Calculated properties

formula	space group	system	method	remark	result
La2CCl (11-20) surface	R-3m	slab thickness = 3.8 Å	PBEsol	-	average nearest-neighbor distance ⟨dNN⟩ 2.496 Å; z_max − z_min of the slab's atomic positions 2.048 Å; shortest interatomic distance 2.357 Å
L12 LaPd3	Pm-3m	-	PBE	-	Fermi velocity averaged over the Fermi surface 7.382 10⁵ m/s
ordered Sn0.1Si0.4Ge0.5	R3m	neutral missing silicon atom (v_Si) (site 1 of 4), 30-atom supercell, referenced to the pure elements	LDA	-	formation enthalpy 2.7 eV
HfSn2Te5Se	-	two-dimensional (2D) nanosheet	LDA	doubtful: it includes the strain energy of another functional's geometry	formation energy -0.3 eV/atom
cotunnite-type CaH2 (010) surface	Pnma	slab thickness = 5.3 Å	SCAN	-	ionisation energy 4.5 eV
Hf3S5Te	-	neutral missing sulfur atom (v_S) (site 4 of 5) in a sheet, 27 atoms per supercell	r²SCAN+rVV10	doubtful	electron work function 4.7 eV
Li2CaGeSO3	Cm	-	PBEsol	-	cell length a 6.908 Å; cell parameter along the b axis 7.114 Å; length of lattice vector c 5.212 Å
Hf3ZrNbC3N2	Imm2	-	r²SCAN	-	electronic density of states near the Fermi level (within about 0.4 eV) 0.252 states/eV per atom; Hf4NbC3N2–Zr4NbC3N2 mixing energy (Imm2 endmembers as reference) 3.068 meV atom⁻¹
Al5CuNi4	C2/m	-	PBE	-	volume 13 Å³/atom
BiBr3	C2/m	sheet, 1 layer	HSE06@PBE	-	E_vac − E_CBM 3.9 eV
InTe	P6_3/mmc	two-dimensional (2D) nanosheet, 1L nanosheet	SevenNet-0+D3(BJ) (machine-learned potential)	-	energy of cleavage 0.3 J/m^2
ordered Mg0.5Zn0.5O (11-20) surface	R3m	slab thickness = 6.5 Å	PBE+D3(BJ)	-	ionisation energy 5.7 eV
β-Si3N4 (0001) surface	P6_3/m	slab thickness = 4.4 Å	HSE06@PBE	-	ionisation energy 6.8 eV
PdTeSe	P3m1	sulfur incorporated on the selenium sublattice (S_Se), 1-in-9 replacement	r²SCAN	-	energy of substitution 0.2 eV
Ge7C	C2/m	neutral interstitial carbon (C_i), 32 atoms per supercell	PBEsol	-	electronic density of states near the Fermi level (within about 0.4 eV) 0.183 states/eV per atom
Rh	-	thin (11-20)-oriented layer, thickness ~8 Å, Pd replacing the outermost Rh atoms	PBE	-	average nearest-neighbor distance ⟨dNN⟩ 2.674 Å; thickness between the outermost atoms 6.762 Å; nearest-neighbour separation between a substitutional atom and the host film 2.688 Å
Al3GaTe2SeS	-	two-dimensional (2D) nanosheet	LDA	doubtful: it includes the strain energy of another functional's geometry	formation energy -0.5 eV/atom
TiCrCo4	F-43m	neutral antisite titanium on the cobalt sublattice (Ti_Co), 24-atom supercell, referenced to the pure elements	LDA	doubtful: it includes the strain energy of another functional's geometry	formation enthalpy -0.8 eV
BP (11-20) surface	R-3m	slab thickness = 8.1 Å	SevenNet-l3i5 (machine-learned potential)	-	specific surface energy 1.6 J/m^2
CsCl-type FeRh (110) surface	-	slab thickness = 8.4 Å	RPBE	doubtful: it includes the strain energy of another functional's geometry	specific surface energy 1.8 J/m^2
MoSTe	R3m	two-dimensional (2D) nanosheet, 1L nanosheet	r²SCAN+rVV10	-	formation energy -0.5 eV/atom
cinnabar-type HgO	-	neutral missing mercury atom (v_Hg), 24 atoms per supercell	HSE06@PBE	-	calculated occupied-unoccupied gap 0.834 eV
rock-salt HfC	Fm-3m	-	optB86b-vdW	-	volume 12 Å³/atom
TaHfSe4	P-6m2	bromine incorporated on the selenium sublattice (Br_Se) (next to 3 Hf), 1-in-16 replacement	PBE+D3(BJ)	-	electronic density of states near the Fermi level (within about 0.4 eV) 0.547 states/eV per atom